trigonal beryllium dihydride (P3₁21)
functional: PBE
density: 0.780 g/cm³
mean distance to the nearest neighbour: 1.431 Å
lattice constant a: 4.212 Å
lattice constant c: 4.582 Å
mean distance from the H site to its 2 nearest neighbours: 1.433 Å
experimental value: BeH2 (amorphous): density 0.65 g/cm³ (298 K)

cubic Hg₂GaK (F-43m)
functional: PBEsol
density: 8.580 g/cm³
mean distance to the nearest neighbour: 3.177 Å
lattice constant a: 7.336 Å
mean distance from the Hg site to its 8 nearest neighbours: 3.177 Å

tetragonal YLaMgO₄ (I4mm)
functional: r²SCAN
density: 5.884 g/cm³
mean distance to the nearest neighbour: 2.072 Å
lattice constant a: 3.829 Å
lattice constant c: 12.17 Å
mean distance from the Y site to its first shell of neighbours: 2.226 Å

hexagonal Sn₃Sb₄ (P6₃/m)
functional: PBEsol
density: 7.239 g/cm³
mean distance to the nearest neighbour: 3.098 Å
lattice constant a: 9.874 Å
lattice constant c: 4.581 Å
mean distance from the Sb site to its 3 nearest neighbours: 3.120 Å

tetragonal potassium aluminium tetrafluoride (I-4m2)
functional: r²SCAN
density: 2.599 g/cm³
mean distance to the nearest neighbour: 1.866 Å
lattice constant a: 7.148 Å
lattice constant c: 3.554 Å
mean distance from the Al site to its 4 nearest neighbours: 1.692 Å

Sn3PtTe8 (C2/m)
functional: PBE+D3(BJ)
density: 7.635 g/cm³
mean distance to the nearest neighbour: 2.898 Å
lattice constant a: 23.25 Å
lattice constant b: 4.215 Å
lattice constant c: 7.320 Å
β of the conventional cell: 107.6 °

cubic TlSr (Pm-3m)
functional: PBEsol
density: 7.466 g/cm³
mean distance to the nearest neighbour: 3.481 Å
lattice constant a: 4.020 Å
mean distance from the Sr site to its 8 nearest neighbours: 3.481 Å
experimental value: a = 4.02 Å (B2)

PbGeCl6 (P312)
functional: PBE+D3(BJ)
density: 3.369 g/cm³
mean distance to the nearest neighbour: 2.402 Å
lattice constant a: 6.829 Å
lattice constant c: 6.011 Å
mean distance from the Cl site to its 2 nearest neighbours: 2.611 Å

tetragonal ZrHfBiLiO₆ (I-4)
functional: PBE
density: 7.224 g/cm³
mean distance to the nearest neighbour: 2.163 Å
lattice constant a: 5.684 Å
lattice constant c: 8.275 Å
mean distance from the Bi site to its 4 nearest neighbours: 2.421 Å

monoclinic VMoSe₄ (Pc)
functional: PBEsol
density: 6.501 g/cm³
mean distance to the nearest neighbour: 2.494 Å
lattice constant a: 6.110 Å
lattice constant b: 6.132 Å
lattice constant c: 6.403 Å
β of the conventional cell: 99.82 °

hexagonal MoTi₂NbS₈ (P-6m2)
functional: PBE+D3(BJ)
density: 4.147 g/cm³
mean distance to the nearest neighbour: 2.426 Å
lattice constant a: 3.262 Å
lattice constant c: 23.52 Å
mean distance from the Ti site to its 6 nearest neighbours: 2.414 Å

monoclinic SnTiS₄ (C2/m)
functional: rev-vdW-DF2
density: 3.871 g/cm³
mean distance to the nearest neighbour: 2.478 Å
lattice constant a: 12.88 Å
lattice constant b: 3.544 Å
lattice constant c: 6.282 Å
β of the conventional cell: 118.1 °